First-principles data

When Y8Cu7MgO20 (P1) is calculated with r²SCAN, the formation energy is -2.58 eV/atom. When Ti3AgC (Pm-3m) is calculated with r²SCAN, the formation energy is -0.44 eV/atom.